Calculated properties

At the HSE06 level, the (S_C + V_C) complex in cubic diamond (C) (charge -1, spin 1/2, about D3d symmetry, nucleus: C with 3 C at 1.52 to 1.55 Å and 1 S at 1.97 Å, 1.97 Å from the atom with the most spin, mean of 6 alike) shows a principal ¹³C hyperfine coupling constant of smallest magnitude of 40.6 MHz, a ¹³C hyperfine tensor eigenvalue with the second-largest absolute value of 41.4 MHz, a largest-magnitude principal value of the ¹³C hyperfine tensor of 68.0 MHz and a core-polarization correction to the ¹³C Fermi-contact hyperfine coupling of -9.64 MHz.
At the r²SCAN level, a Ga atom (bonded to 5 O; 3.98 Å from the defect) at an O vacancy (charge 0; the missing O was bonded to 2 In and 1 Ga; nearest metals Ga at 1.6 Å, In at 1.8 Å, In at 2.5 Å, In at 3.3 Å and In at 3.5 Å) in a-In–Ga–Zn–O with cation ratio In:Ga:Zn = 4:1:1 (remark: not checked against measurements; a learned potential made the glass; with the core hole its sign may differ) shows an initial-state ΔBE(Ga 1s) vs. the Ga mean in the defect-free film of 0.20 eV and an initial-state chemical shift of the Ga 1s XPS binding energy from the same atom's defect-free value of 0.05 eV.
At the spin-polarized r2SCAN+rVV10 on geometries relaxed without spin level, a shorted capacitor of polar (Pca21) Hf0.5Zr0.5O2 (001) on Ti-ended TiN(111) and under Ta(110) (8 cation planes thick, ordered alloy, rock-salt TiN and bcc Ta strained to fit the film, abrupt single-domain model, polarization counted from cubic fluorite, at the bottom electrode) (remark: the same calculation in r2SCAN+rVV10 missed its lab check; includes any change in the interface's bonding) shows a change in the interfacial barrier E_C − E_F on ferroelectric switching (P away from minus toward the electrode) of 0.59 eV.
At the HSE06 (relaxed in HSE06) level, F_O in amorphous In-Ga-Zn-O (In:Ga:Zn = 1:3:2) (mean over sites) (remark: a learned potential made the glass; not checked against measurements; a lower hop is often missed; one hop doesn't show how mobile it is; the sites that gave a value needn't be typical) shows a lowest single-hop migration barrier of F, charge +1 of 1.63 eV.
At the HSE06-D3(BJ)//r2SCAN+rVV10 level, the reaction O-H* + TiCl4 → O-TiCl3* + HCl (first ligand exchange) on AlN(10-10) with OH and H coadsorbed on all surface Al and N sites, respectively (one per site) (0.93 nm² cell) (remark: r2SCAN+rVV10 missed its lab check on barriers; a higher saddle may lie on the way; other bonds change too) shows an E_a (from the adsorbed state) of 0.91 eV, a transition state energy E_TS referenced to the non-interacting reactants of -0.98 eV and an E_b,rev from an intermediate state of 0.58 eV.
According to ωB97M-V/C-PCM//B3LYP-D4, HO2⁻-mediated oxidation of the Si-Si bond of SiF3-Si(SiH3)2GeH3 (cluster model for SiGe) in water (3 further explicit waters, etchant at 1 mol/L, multistep oxidation) (remark: this method missed its lab check; the change with temperature is unreliable) has a log10(k_Eyring/s⁻¹) per bond at 80 °C with 1 mol/L etchant of 7.3.
According to ωB97X-D3(BJ), an intermediate of the gas-phase ligand exchange Ti(CH3CH(CH3)O)4 + BH3 → TiH(CH3CH(CH3)O)3 + BH2OCH(CH3)2 (singlet, with both the old and the new bonds) has an entropy difference ΔS vs. free reactants (298 K, 1 bar) of -158.0 J/(mol K) and an overall charge on the first reactant's atoms by Hirshfeld (stockholder) partitioning of 0.28 e.
At the HISS + transition-state theory with r2SCAN prefactors level, F_O in amorphous In-Ga-Zn-O (In:Ga:Zn = 5:1:3) (mean over sites) (remark: a learned potential made the glass; not checked against measurements; a lower hop is often missed; one hop doesn't show how mobile it is) shows a log10 of the F hopping rate in s⁻¹ over the lowest barrier, charge state +1, at 100 °C of -8.4, a log10 of the F hopping rate in s⁻¹ over the lowest barrier, charge state +1, at 250 °C of -2.2 and a log10 of the F hopping rate in s⁻¹ over the lowest barrier, charge state +1, at 400 °C of 1.2.
According to RPBE at r2SCAN's lattice, Li on Ga's site next to Si on Ga's site in beta-Ga2O3 [C2/m] (charge 0, at a 4-fold site of Ga, C1 symmetry) has an average distance between the defect Si atom and 2 neighboring O atoms of 1.638 angstrom.
At the BEEF-vdW on rescaled rev-vdW-DF2 geometries level, N diffusion into the Ti(0001) surface (1.9 N atoms/nm², from its most stable site on the surface to that up to 2.15 Å deep) (remark: the same calculation in rev-vdW-DF2 missed its lab check; magnetic, but relaxed without spin) shows an overall electronic energy barrier (w/o ZPVE) of 0.66 eV.
At the rev-vdW-DF2//r2SCAN+rVV10 level, the ligand transfer Cl* + Sn(acac)2 → acac* + SnCl(acac), which hands acac to a top Cu atom (originally bonded to 4 Cl) on CuCl2(001) surface (1.67 nm² cell) (remark: not checked against measurements; a lower magnetic state may exist; its electronic state is in doubt; the gas is oxidised by the surface as it binds) shows an initial-state adsorption energy E_ads (negative values indicate binding) of -1.97 eV.
At the HISS level, an O_As center in Al1 As1 (net spin 1 μB at charge 0 and 0 μB at charge -1) (remark: such values missed their lab check) shows a ΔE_rel at q = 0, initial geometry q = -1 of 1.05 eV and a ΔE_rel at q = -1, initial geometry q = 0 of 0.71 eV.